1. TaS₂ in No. 166, Rh_{Ta}, 1 out of 8: LDA density of states within about 0.4 eV of the Fermi energy 0.450 states/eV per atom
2. NiAl₈ in No. 139, neutral V_{Al} (next to 11 Al and 1 Ni), supercell of 27 atoms, under nickel-rich conditions: MACE-MPA-0 (machine-learned potential) ΔEf 0.43 eV